{"formula": "clean α-quartz SiO2(0001), its surface capped by siloxane (Si-O-Si) bridges", "case": "band of the symmetric Si-C stretch of CH3 bonded to Si (mixed with the motion of the slab's own bonds; one mode per cell) at the reacting site after the step SiMe3(NMe2) → SiMe3* + NMe2*, slab model with a cell area of 1.4 nm²", "xc": "r2SCAN+rVV10", "remark": "the product may have lower forms; less sure, as it couples to atoms that were held", "fraction of the band's vibrational character from the assigned motion [%]": 68}